The reaction [C4H9O3P]H* + Hf(MeCp)2Me(OMe) → [C4H9O3P]Hf(MeCp)2(OMe)* + CH4 (Hf(MeCp)2Me(OMe) = methoxo(methyl)bis(methylcyclopentadienyl)hafnium) at a full inhibitor layer of butylphosphonic acid (bound by BuPO3H2 + OH* → PC4H10O3* + H2O; 3.3 per nm²), less one molecule per cell, on amorphous HfO2 with 6.7 OH per nm² (1.19 nm² cell, gas at 10 Pa) was studied in transition-state theory on r²SCAN+rVV10 (remark: not checked against measurements; an unconfirmed saddle; one patch of a glass that a learned potential made; with estimated vibrations), where its Arrhenius activation energy for reaction from the adsorbed state (250 °C) equals 1.12 eV, its lg(A/s⁻¹) for the forward reaction of the adsorbed reactant, T = 250 °C equals 13.4, its log10 k_fwd (k_fwd in s⁻¹, adsorbed reactant) at 250 °C equals 2.6, its log10 kr (reverse reaction, kr in s⁻¹) at 250 °C equals -5.4 and its base-10 logarithm of the reactive sticking coefficient, 250 °C equals -5.1.